compound  symmetry  functional  Debye temperature ΘD from the average sound velocity [K]
ordered NaCdAs0.5P0.5  P-4m2, No. 115  PBEsol  284.9